Q: What does r2SCAN+rVV10//rev-vdW-DF2 give for the Langmuir–Hinshelwood step Al(CH3)3* + PtF6* → Al(CH3)3F* + PtF5* on Pt(111) (remark: this method puts whole depositions too far uphill; a bond is so stretched that an adsorbate may be little more than its pieces)?
A: The ΔE_rxn (species adsorbed separately) is -2.16 eV.

Q: What does rev-vdW-DF2 on r2SCAN+rVV10 geometries give for the reaction Si-O + HCl → Si-Cl + H-O of one molecule with one Si-O bond in amorphous SiO_x (x = 1.75) in a supercell of composition Si40O70 (at a typical Si–O–Si linkage of 137°, breaking bond 1.63 Å, target Si bonded to 4 O, leaving O to 2 Si) (remark: the same calculation in r2SCAN+rVV10 missed its lab check on reaction energies; the glass is a bond-switching model)?
A: The ΔE_rxn (vs. free molecule + empty glass, negative = favourable) is 0.89 eV.